neutral P atom interacting with a neutral I atom in vacuum, lowest state found, a positive value means I is the positive end of the dipole / scalar-relativistic r2SCAN / net electric dipole at a pair distance of 2 Å 1.34 D / net electric dipole at a pair distance of 2.2 Å 0.76 D
the gas-phase reaction Pt(thd)2 → Pt(thd) + thd, thd: 2,2,6,6-tetramethyl-3,5-heptanedionato / a collision-limit estimate on ωB97M-V//PBE0-D3(BJ) (remark: not checked against measurements) / log10 of the upper limit to the high-pressure-limit rate constant (s⁻¹) at 200 °C -28.0 / log10 of the upper limit to the high-pressure-limit rate constant (s⁻¹) at 300 °C -18.9 / log10 of the upper limit to the high-pressure-limit rate constant (s⁻¹) at 400 °C -12.6
amorphous SiO₂ with 4.1 OH per 100 Å² of surface, reaction C4H11O2Si* + H* → C4H10 + H2O2Si* at a full inhibitor layer of butyltrihydroxysilane (bound by Si(nBu)(OH)3 + H* → SiC4H11O2* + H2O; 2.8 per nm²), 1.45 nm² supercell / HSE06-D3(BJ)//r2SCAN+rVV10 (remark: r2SCAN+rVV10 missed its lab check on layers' densities and losses; a higher saddle may lie on the way; one patch of a glass that a learned potential made; the slab has a lower form) / E_a 2.65 eV
amorphous mixed oxide of indium, gallium and zinc in the atomic proportions 2:1:2, In atom (neighbours O at 2.13, 2.16, 2.19, 2.25, 2.26 and 2.38 Å; nearest metal Zn at 3.10 Å; 4.49 Å from the defect) at an O vacancy (charge +1; the missing O was bonded to 2 In, 1 Ga and 1 Zn; nearest metals Ga at 1.8 Å, Zn at 1.9 Å, In at 2.7 Å, In at 2.8 Å and Zn at 3.3 Å) / HSE06 on r2SCAN geometries (remark: not checked against measurements; a learned potential made the glass; this method's Ga and In couplings were 30 to 70% too small in two measured radicals; the isotropic part lacks core polarization; this form is never the stable one in HSE06) / ¹¹⁵In isotropic hyperfine coupling constant 79.6 MHz / principal ¹¹⁵In hyperfine coupling constant of least magnitude 78.0 MHz / ¹¹⁵In hyperfine coupling tensor principal component (intermediate in magnitude) 78.1 MHz / principal ¹¹⁵In hyperfine coupling constant of greatest magnitude 82.8 MHz
clean AlN(101̄0) with adsorbed HCOOH, coverage 1.08 per nm², reacted: split into CHO2 (on Al) and H (on N), 1 O-H bond opened / HSE06-D3//r2SCAN+rVV10 (remark: not checked against measurements; other products may be lower) / reactive adsorption energy relative to the gas-phase molecule (negative = exothermic) -4.29 eV
bare α-Al2O3(0001), O atom (bonded to C, and to Al of the surface) of intact adsorbed EtCOOH, coverage 0.73 per nm² / HSE06 ΔSCF on r2SCAN+rVV10 geometries (remark: at best metastable, as a reacted form is lower; less sure, as electrons probably drifted into a level that the hole pulls down) / BE(O 1s) relative to E_vac of the surface prior to adsorption (single-line experimental calibration) 539.42 eV / XPS chemical shift of O 1s from the substrate component 4.18 eV
Ga₂O₃ (amorphous), Ga atom (bonded to 5 O; 3.42 Å from the defect) at an O vacancy holding one H (charge -1; as H on metal; the missing O was bonded to 3 Ga; nearest metals Ga at 1.6 Å, Ga at 1.6 Å, Ga at 2.1 Å, Ga at 3.3 Å and Ga at 3.4 Å) / HSE06 on r2SCAN geometries (remark: such values missed their lab check; a learned potential made the glass; metals trap two of the electrons, and in HSE06 such forms are almost never as stable as charge +1) / quadrupole interaction constant C_Q of the ⁷¹Ga nucleus 6.2 MHz
ZrF₄ bulk phase [C2/c], etch reaction ZrF4(s) + 3 HCl(g) → ZrFCl3(g) + 3 HF(g) / RPBE//r2SCAN+rVV10 (remark: only r2SCAN+rVV10 has a lab check's verdict) / overall ΔE per removed atom 1.10 eV